1. Ag3Sb(001) surface in Pmmn: DFT (r2SCAN) work function 4.50 eV
2. Sc6Co2Ge in Immm, (010) surface, no spin: DFT (r2SCAN) work function 2.72 eV
3. Re2C in P63/mmc, (0001) surface: DFT (r2SCAN) work function 5.94 eV
4. AlCo4Fe(310) surface in C2/m: DFT (r2SCAN) work function 4.76 eV
5. Zr9S2(211) surface in I41/amd: DFT (r2SCAN) work function 3.42 eV
6. Cu13Li3(111) surface in Im-3m: DFT (r2SCAN) work function 4.19 eV
7. MnFe4Ga in P-1, (1-11) surface: DFT (r2SCAN) work function 4.06 eV
8. Ca3Bi2O in Pbam, (010) surface: r²SCAN+rVV10 work function 2.14 eV
9. Co2HfB2(103) surface in I4/mmm, non-spin-polarized: DFT (r2SCAN) work function 4.37 eV
10. calcium tetraboride (CaB4) in P4/mbm, (100) surface: DFT (r2SCAN) work function 3.60 eV
11. Al5Mn24(110) surface in I-43m: DFT (r2SCAN) work function 4.17 eV
12. Bi2SnHg(010) surface in Pmmn: r²SCAN+rVV10 work function 4.22 eV
13. Fe3MnZr2(02-21) surface in R-3m: DFT (r2SCAN) work function 3.79 eV
14. HoPt5Si in P4/mmm, (111) surface: DFT (r2SCAN) work function 4.66 eV
15. Au5Pd6Ge(011) surface in Immm: DFT (r2SCAN) work function 4.90 eV
16. AlFe8(001) surface in I4/mmm: DFT (r2SCAN) work function 3.82 eV
17. TiTa8 in I4/mmm, (101) surface: DFT (r2SCAN) work function 3.79 eV
18. Cd3AuSc4(102) surface in P4/mmm: DFT (r2SCAN) work function 3.57 eV
19. GaAg2LaGe(103) surface in P4/nmm: DFT (r2SCAN) work function 4.02 eV
20. rock-salt LaSb in Fm-3m, (100) surface: r²SCAN+rVV10 work function 3.91 eV
21. Fe3Rh in P4/mmm, (110) surface: DFT (r2SCAN) work function 4.74 eV
22. CuHfSi(013) surface in Pnma: DFT (r2SCAN) work function 4.20 eV
23. BeCoRe(010) surface in Imma: DFT (r2SCAN) work function 4.26 eV
24. dihafnium nitride (Hf2N) in P42/mnm, (101) surface: DFT (r2SCAN) work function 3.29 eV
25. cubic perovskite NbSrO3(211) surface: DFT (r2SCAN) work function 2.93 eV
26. Zn12Pd3Mn(114) surface in P4/mmm: DFT (r2SCAN) work function 4.63 eV
27. MgPdTe in F-43m, (110) surface: DFT (r2SCAN) work function 3.93 eV
28. WThB4(110) surface in Cmmm: DFT (r2SCAN) work function 3.89 eV
29. AlFe2B2(061) surface in Cmmm: DFT (r2SCAN) work function 4.58 eV
30. Ti3B4(001) surface in Immm: DFT (r2SCAN) work function 3.66 eV
31. Fe2YSi2(105) surface in I4/mmm, non-spin-polarized: DFT (PBEsol) work function 3.90 eV
32. CaF2-type nickel disilicide(331) surface, non-spin-polarized: DFT (r2SCAN) work function 4.80 eV; vs measured: NiSi2 (Fm-3m): work function 5.03 eV